Calculated properties

Formula & Symmetry & Functional & Result \\
\hline
LaMg$_4$Ga$_3$ & P4/mmm, No. 123 & DFT-r2SCAN & G 39.1 GPa; Young's modulus 94.5 GPa; Poisson ratio (ν) 0.21; mass per unit volume 4.10 g/cm³; bulk modulus B 54.3 GPa; universal anisotropy factor A$_U$ 0.05 \\
Y$_4$SnC$_2$Bi & P$\bar{6}$m2, No. 187 & DFT-r2SCAN & DOS at E$_F$ 0.38 per eV per atom \\